Calculated properties

| formula | space group | case | theory | remark | log10 of the fluorine solubility (atoms per host atom) at 100 °C | log10 of the fluorine solubility (atoms per host atom) at 400 °C | log10 of the fluorine solubility (atoms per host atom) at 800 °C |
|---|---|---|---|---|---|---|---|
| hexagonal Os | P6₃/mmc, no. 194 | F interstitial, p(HF) = p(H₂) = 1 bar, assuming no compound formation | r2SCAN+rVV10 on rescaled r2SCAN geometries | not checked against measurements | -109.0 | -62.6 | -41.0 |
| Au | Fm-3m | interstitial F, under 1 bar each of HF and H2, if no compound forms | PBEsol on rescaled r2SCAN geometries | not checked against measurements | -47.2 | -28.0 | -19.0 |
| tetragonal Ta₄N₃ | I4/mmm, no. 139 | F interstitial, p(HF) = p(H₂) = 1 bar, assuming no compound formation | DFT-r2SCAN | not checked against measurements | -42.6 | -25.6 | -17.6 |